DFT results

Crystal	Symmetry	Theory	Result
triclinic TiRu₃O₆	#2	r²SCAN+U	magnetic moment per atom 0.00 Bohr magnetons per atom
monoclinic Mn₂CrSbS₆	#15	r²SCAN+rVV10	volume 20.3 A^3/atom
monoclinic Rh₂WO₇	#4	r²SCAN+rVV10	mass per unit volume 7.67 g cm⁻³; energy above the convex hull of competing phases 30 meV per atom; cohesive energy 5.50 eV/atom; electronic density of states at the Fermi level N(EF) 0.25 per eV per atom
hexagonal CsRbTe	#189	GGA-PBEsol	modulus of rigidity (G) 7 GPa; Young's modulus (Y) 18 GPa